orthorhombic germanium monosulfide was studied in rev-vdW-DF2, where its Hill-averaged shear modulus GH equals 23.75 GPa, its isotropic Young's modulus in the Voigt–Reuss–Hill (VRH) scheme equals 57.23 GPa and its Hill-averaged Poisson ratio equals 0.205.

Ge3Si5 (space group Cmm2) was studied in DFT-PBE, where its atomic volume equals 21.7 Å³ per atom.

Within DFT-PBEsol, zinc-blende boron phosphide (space group F-43m) (-4.5% uniaxial strain along [111], other dimensions held) is found to have an average nearest-neighbour interatomic distance of 1.897 angstrom, a min. P–1NN distance of 1.897 angstrom and a first-shell P bond distance (max.) of 1.940 angstrom.

Within DFT-PBE, Sr2H2ClBr (space group P4mm) is found to have a calculated minimum direct band gap of 3.837 eV.

GeSi5N8 (space group Pm) (+1.5% uniaxial strain along [010]) was studied in HSE06@PBE, where its calculated Eg equals 5.20 eV.

Sc5In2N7 (space group C2/m) was studied in DFT-PBE, where its calculated Eg equals 1.00 eV.

Ba3SrNb2O9 (space group P63/mmc) (at 2 GPa) was studied in revPBE, where its calculated minimum direct band gap equals 3.407 eV.

Within GW (G0W0 from PBE), Cu2AlGaO4 (space group P-3m1) is found to have a calculated minimum direct band gap of 3.045 eV.